DFT results

Task: estimate the r2SCAN+rVV10 result for the reaction O-H* + Ru(EtCp)2 → O-Ru(EtCp)* + EtCpH (Ru(EtCp)2 = bis(ethylcyclopentadienyl)ruthenium) on Si0.5Ge0.5(100), with OH on each dimer's Si and H on its Ge, on alternate sides of the row (1.22 nm² cell) (remark: one random arrangement of the alloy).
Answer: product-state length of the newly formed Ru–O bond 1.91 Å

Task: estimate the r2SCAN+rVV10 result for the reaction O-H* + Ru(EtCp)(dmpd) → O-Ru(dmpd)* + EtCpH (Ru(EtCp)(dmpd) = (2,4-dimethylpentadienyl)(ethylcyclopentadienyl)ruthenium) on hydroxylated m-ZrO₂(1̄11) with 4.5 bridging OH/nm² (simulation cell cross-section 1.33 nm²).
Answer: product-state length of the newly formed Ru–O bond 1.88 Å

Task: estimate the r2SCAN+rVV10 result for the reaction O-H* + RuCp2 → O-Ru(C5H5)* + CpH (RuCp2 = bis(cyclopentadienyl)ruthenium) on hydroxylated SiO₂(101) in the α-cristobalite phase with 4.9 single (Q³) silanol sites per nm² (simulation cell cross-section 1.63 nm²).
Answer: product-state length of the newly formed Ru–O bond 1.96 Å

Task: estimate the r2SCAN+rVV10 result for the reaction Ru(dmbd)(CO)3 → Ru(dmbd)(CO)2* + CO (Ru(dmbd)(CO)3 = tricarbonyl(2,3-dimethylbutadiene)ruthenium) on hydroxylated wurtzite ZnO(0001), with 5.6 bridging OH per nm² (1.08 nm² cell) (remark: the polar slab has an unscreened field).
Answer: product-state length of the newly formed Ru–O bond 2.20 Å

Task: estimate the r2SCAN+rVV10 result for the reaction Ru(chd)(CO)3 → Ru(chd)(CO)2* + CO (Ru(chd)(CO)3 = tricarbonyl(1,3-cyclohexadiene)ruthenium) on Ru(0001) surface covered by disordered RuO₂ with 3.8 OH/nm² (Ru native-oxide model) (simulation cell cross-section 1.57 nm²) (remark: one patch of a glass that a learned potential made; other bonds change too).
Answer: product-state length of the newly formed Ru–O bond 1.91 Å

Q: What does r2SCAN+rVV10 give for the reaction RuCp2 → Ru(C5H5)* + C5H5* (RuCp2 = bis(cyclopentadienyl)ruthenium) on amorphous MoO₃ with 4.1 × 10¹⁴ OH/cm² (model of Mo native oxide) (simulation cell cross-section 1.46 nm²) (remark: one patch of a glass that a learned potential made)?
A: The product-state length of the newly formed Ru–O bond is 2.03 Å and the product-state length of the newly formed C–Mo bond is 2.29 Å.